Simulation summary

fluorine-on-oxygen substitutional defect in InGaZnO4 (amorphous, low density, 5.53 g/cm³), O site, original bond lengths 1.91 Å (Ga) and 2.01, 2.03, 2.19 Å (Zn) by HSE06 hybrid DFT (remark: a learned potential made the glass; not checked against measurements; one site in one model) -> incorporation energy of ½F2 into the O vacancy (initial charge 0, final charge +1, Fermi energy at the CBM, negative if exothermic) -4.86 eV, incorporation energy of ½F2 into the O vacancy (initial charge +2, final charge +1, Fermi energy at the CBM, negative if exothermic) -4.64 eV
Si dangling bond with three Si back-bonds in the near-interface region of Si(001) covered by HfSiO4, 0.5 Å into the Si from interface 2, the lower (001) face of Si against HfSiO4, total charge +1, reaction: Si-H + H on an anion → bare Si + H2 by r²SCAN + harmonic transition-state theory (remark: one path at one site in one model; the H2 is bound to the site; the reactants have a lower arrangement; only H's modes are counted, with one too many at the saddle; no tunnelling; the same calculation in HSE06 missed its lab check) -> KIE (kH/kD) of the forward reaction at 125 °C 2.4, KIE (kH/kD) of the forward reaction at 400 °C 1.5
O atom transfer from adsorbed HCHO to the Al-terminated θ-CuAl2(001) surface, leaving CH2* by RPBE//rev-vdW-DF2 -> barrier height from the adsorbed reactant to the transition state 0.65 eV, TS energy vs. gas-phase reactant -1.24 eV
reaction Al(N(CH3)2)* → Al* + N(CH3)2* on Al-terminated γ-TiAl(110) by optB88-vdW//rev-vdW-DF2 (remark: this method puts whole depositions too far uphill) -> reaction energy relative to isolated adsorbed species, without coadsorbate interactions 0.43 eV
cubic yttrium sesquioxide, interstitial hydrogen atom neighboring a missing yttrium atom, -2 charge state, on the yttrium site with 6 oxygen neighbors between 2.25 and 2.33 Å by r2SCAN meta-GGA -> Y Bader charge averaged over 2 atoms located 3.5 Å from the center of the defect 2.21 e, Y Bader charge averaged over 2 atoms located 3.7 Å from the center of the defect 2.20 e, net atomic charge from Bader analysis for one Y atom 3.8 Å from the center of the defect 2.19 e, net atomic charge from Bader analysis for one O atom 4.0 Å from the center of the defect -1.47 e, Y Bader charge averaged over 2 atoms located 4.0 Å from the center of the defect 2.20 e
bare Mo(110), C atom (in C10H14CuO4; bonded to O and 2 C, and to 2 Mo of the surface) of the adsorbed product of the step Cu(acac)2 → Cu(acac)* + acac*, coverage 0.89 per nm² by RPBE ΔSCF on r²SCAN+rVV10 geometries (remark: not checked against measurements; the product may have lower forms) -> XPS chemical shift of C 1s vs. C bonded to 4 H in CH4(g) (adsorbate-free surface work function added) -0.86 eV
Al-doped tetragonal (P42/nmc) HfO2 with Al on 12.5% of cation sites and compensating vacancies on 3.12% of O sites, coherent with the (001) plane of the polar phase at 0% biaxial strain, in its own most stable orientation, one SQS supercell (Hf28Al4O62) by DFT (PBEsol) (remark: not checked against measurements; the tetragonal cell is distorted, and is tetragonal only on average) -> pseudocubic lattice parameter, shortest axis 4.976 angstrom, intermediate axis length of the pseudocubic unit cell 5.022 angstrom, longest pseudocubic lattice parameter 5.243 angstrom
diamond cubic elemental silicon, indium-vacancy complex, net magnetization 0 μB (q = +1), 1 μB (q = 0) by HISS (remark: it has rearranged away from the named sites; such values missed their lab check) -> E(q = +1, Req of q = 0) − E(q = +1, Req of q = +1) 0.05 eV, Huang–Rhys factor on the q = +1 potential energy surface, starting from the q = 0 structure 2.0, accepting-mode phonon energy ħΩ for charge state +1, along the +1/0 configuration coordinate 24 meV, E(q = 0, Req of q = +1) − E(q = 0, Req of q = 0) 0.05 eV, Huang–Rhys factor on the q = 0 potential energy surface, starting from the q = +1 structure 1.9, accepting-mode phonon energy ħΩ for charge state 0, along the +1/0 configuration coordinate 24 meV
gaseous YCl3(NH3), name: amminetrichloroyttrium by CCSD(T)//ωB97X-D3(BJ) (remark: not checked against measurements) -> IP_vert 11.11 eV, AIE 10.16 eV, vertical electron affinity 0.37 eV, EA_adiab 0.62 eV, vertical electron detachment energy of the anion 1.27 eV
gaseous PtCl4, name: platinum tetrachloride by binary-encounter-Bethe (BEB) theory on Hartree-Fock orbitals with an ωB97M-V threshold (remark: not checked against measurements; Hartree-Fock's electronic state may differ from DFT's) -> total electron-impact ionization cross section at 100 eV 15.9 Å², total electron-impact ionization cross section at 200 eV 12.7 Å², total electron-impact ionization cross section at 500 eV 7.46 Å², total electron-impact ionization cross section at 1000 eV 4.53 Å²
Pd2As (space group Cmc21), r2SCAN structure, axes a < c < b by LAK -> a-axis ρ₀λ figure of merit in the constant-mean-free-path approximation 25.4 ×10⁻¹⁶ Ω m², ρ₀λ product along b (constant mean free path approximation) 24.3 ×10⁻¹⁶ Ω m², product of bulk resistivity and electron mean free path for current along c, with constant mean free path 25.9 ×10⁻¹⁶ Ω m², ρλ (constant λ, from direction-averaged σ) 25.2 ×10⁻¹⁶ Ω m²
vacancy-compensated La-doped Hf0.5Zr0.5O2 (monoclinic, P21/c) with 12.5% La on cation sites and 3.12% vacancies on O sites, cell and ions relaxed to zero stress, single Hf14Zr14La4O62 SQS cell by HSE06 hybrid DFT (remark: not checked against measurements) -> ε∞ (mean) 4.31